Computed values

Calculations on V_O near the a-HfO2/1L-WSe2 interface (4.6 Å into the amorphous HfO2 from interface 1, at a site bonded to 4 Hf) with HISS (remark: one site in one model; a metastable level in HSE06; the same calculation in HSE06 missed its lab check) yield a transition level above valence band of monolayer WSe2 (+1/0) of 1.67 eV. With HISS, we obtain for interstitial hydrogen near the interface between amorphous Al2O3 and monolayer WSe2 (0.4 Å into the monolayer WSe2 from interface 2, bonded to 1 O at charge +1, bonded to 2 Al at charge -1) (remark: one site in one model; its depth differs with its charge; the same calculation in HSE06 missed its lab check) a transition level above valence band of monolayer WSe2 (+1/-1) of 1.44 eV.